Simulation summary

crystal	system	theory	remark	N-C bond length (min) [Å]	largest bonded N–C distance [Å]	N-Hf bond distance [Å]	height h above the top non-H atom of the adsorbate-free slab [Å]
Ge(111):H with a single H on every topmost Ge atom	N atom (in C6H18HfN3; bonded to 2 C and Hf; one of 3 alike) of the adsorbed product of the step Ge-H* + Hf(NMe2)4 → Ge-Hf(NMe2)3* + HNMe2, areal coverage of 0.80 per square nanometer	r2SCAN+rVV10	the product may have lower forms	1.44	1.45	2.01	3.7